cubic MnTlCl<sub>3</sub> by r2SCAN+rVV10 => energy of formation -1.52 eV/atom